{"formula": "reaction Si(OH)(NH2)2(OSiH3) + H3PO4 → Si(OH)(NH2)2(OP(O)(OH)2) + SiH3(OH) in aqueous solution", "case": "undissociated molecules at 1 mol/L in pure water, no explicit solvent", "xc": "ωB97M-V/SMD//B3LYP-D4", "remark": "checked against only a few measurements", "Gibbs energy of reaction at 25 °C [kJ/mol]": -16.9, "electronic energy of reaction [kJ/mol]": -26.8}
{"formula": "the aqueous reaction HF + Sb(OH)2(OSb(OH)2) → SbF(OH)2 + Sb(OH)3", "case": "undissociated molecules at 1 mol/L in pure water, no explicit solvent", "xc": "ωB97M-V/SMD//B3LYP-D4", "remark": "checked against only a few measurements; the continuum hydrates HF too weakly", "Gibbs energy of reaction at 25 °C [kJ/mol]": -41.8, "electronic energy of reaction [kJ/mol]": -21.4}
{"formula": "CH3C(O)OOH + GeF(GeH3)3 reaction yielding CH3COOH + GeF(GeH3)2(OGeH3) in water", "case": "undissociated molecules at 1 mol/L in pure water, no explicit solvent", "xc": "LC-ωPBE-D3(BJ)/SMD//B3LYP-D4", "remark": "checked against only a few measurements", "Gibbs energy of reaction at 25 °C [kJ/mol]": -368.1}
{"formula": "aqueous-phase reaction between H2O and SiF3(OS(O)2(OH)) producing H2SO4 and SiF3(OH)", "case": "undissociated molecules at 1 mol/L in pure water, no explicit solvent", "xc": "ωB97M-V/SMD//B3LYP-D4", "remark": "checked against only a few measurements", "Gibbs energy of reaction at 25 °C [kJ/mol]": -49.6, "electronic energy of reaction [kJ/mol]": -33.6}
{"formula": "aqueous reaction H2SO4 + In(OH)2(OIn(OH)2(H2O))(H2O) → S(O)2(OH)(OIn(OH)2(H2O)) + In(OH)3(H2O)", "case": "undissociated molecules at 1 mol/L in pure water, no explicit solvent", "xc": "ωB97M-V/SMD//B3LYP-D4", "remark": "checked against only a few measurements", "Gibbs energy of reaction at 25 °C [kJ/mol]": -54.8, "electronic energy of reaction [kJ/mol]": -48.9}
{"formula": "HF + Si(NH2)(NHSiH3)3 reaction yielding SiH3(NH2) + SiF(NH2)(NHSiH3)2 in water", "case": "undissociated molecules at 1 mol/L in pure water, no explicit solvent", "xc": "LC-ωPBE-D3(BJ)/SMD//B3LYP-D4", "remark": "checked against only a few measurements; the continuum hydrates HF too weakly", "Gibbs energy of reaction at 25 °C [kJ/mol]": -74.7}
{"formula": "H2O2 + GeHF(SiH3)2 reaction yielding H2O + GeF(OH)(SiH3)2 in water", "case": "undissociated molecules at 1 mol/L in pure water, no explicit solvent", "xc": "ωB97M-V/C-PCM//B3LYP-D4", "remark": "checked against only a few measurements", "Gibbs energy of reaction at 25 °C [kJ/mol]": -367.8}
{"formula": "H2O2 + Ga(OH)2(NH2)(H2O) reaction yielding Ga(OH)2(ONH2)(H2O) + H2O in water", "case": "undissociated molecules at 1 mol/L in pure water, no explicit solvent", "xc": "PBE0-D3(BJ)/SMD//B3LYP-D4", "remark": "checked against only a few measurements", "Gibbs energy of reaction at 25 °C [kJ/mol]": -77.9}
{"formula": "HF + GeH2(SiH3)2 reaction yielding GeHF(SiH3)2 + H2 in water", "case": "undissociated molecules at 1 mol/L in pure water, no explicit solvent", "xc": "ωB97M-V/SMD//B3LYP-D4", "remark": "checked against only a few measurements; the continuum hydrates HF too weakly", "Gibbs energy of reaction at 25 °C [kJ/mol]": -20.9, "electronic energy of reaction [kJ/mol]": -15.8}
{"formula": "HF + GeH2F(SiH3) reaction yielding GeHF2(SiH3) + H2 in water", "case": "undissociated molecules at 1 mol/L in pure water, no explicit solvent", "xc": "PBE0-D3(BJ)/SMD//B3LYP-D4", "remark": "checked against only a few measurements; the continuum hydrates HF too weakly", "Gibbs energy of reaction at 25 °C [kJ/mol]": -36.2}
{"formula": "H2O + Si(GeH3)4 reaction yielding Si(OH)(GeH3)3 + GeH4 in water", "case": "undissociated molecules at 1 mol/L in pure water, no explicit solvent", "xc": "ωB97M-V/SMD//B3LYP-D4", "remark": "checked against only a few measurements", "Gibbs energy of reaction at 25 °C [kJ/mol]": -40.4, "electronic energy of reaction [kJ/mol]": -18.7}
{"formula": "the aqueous reaction H2O + GeF(OH)3 → HF + Ge(OH)4", "case": "undissociated molecules at 1 mol/L in pure water, no explicit solvent", "xc": "LC-ωPBE-D3(BJ)/SMD//B3LYP-D4", "remark": "checked against only a few measurements; the continuum hydrates HF too weakly", "Gibbs energy of reaction at 25 °C [kJ/mol]": 21.7}